Computed values

At the PET-OMat-S (machine-learned potential) level, WCrN (P4/nmm, tetragonal) shows a formation energy of -0.18 eV per atom.
At the DFT-PBEsol level, Ba₂SnTiO₆ (Fm3̄m, cubic) (ε_[001] = -2%, uniaxial) shows an energy relative to the unstrained cell of 4.466 meV/atom and a uniaxial stress, positive in tension of -5.298 GPa.
According to PW91, GeMo₃C₃Sn (P3m1, trigonal) (P = 20 GPa) has a density of states within about 0.2 eV of the Fermi level of 0.538 states/eV per atom.
According to PBEsol0, SnSi₅C₆ (R3, rhombohedral) (ε_[11̄00] = -2.25%, uniaxial) has a calculated band gap of 3.67 eV.